First-principles data

Compound; Space group; Theory; Calculated band gap [eV]
TaMoFe4; P63mc; DFT (r2SCAN); 0.00
Zr2Zn2Sn; I41/amd; DFT (r2SCAN); 0.00